First-principles data

[r²SCAN] BeCd2Zn5Te8 (beryllium cadmium zinc telluride) (R3m, No. 160), neutral vacant Zn site (site 5 of 5), 48-atom cell: calculated HOMO-LUMO gap = 0.000 eV